Computed values

- paradamite (AsHO5Zn2), free carriers (electrons): r2SCAN + spin-orbit coupling thermopower S with 1e+18 carriers/cm³ at 300 K -363 μV K⁻¹, thermopower S with 1e+19 carriers/cm³ at 300 K -176 μV K⁻¹, thermopower S with 1e+20 carriers/cm³ at 300 K -51 μV K⁻¹
- K2Te2 in P-62m, hexagonal: r2SCAN+rVV10 and r2SCAN effective e_33 along the optimum direction 0.02 C/m², longitudinal piezoelectric d constant maximised over direction 1.4 pC/N, highest piezoelectric d constant for shear deformation 2.8 pC/N, abs(d_h) 0.0 pC/N, maximum longitudinal piezoelectric voltage coefficient 32.6 mV m/N, (k_t²)_max 0.0 %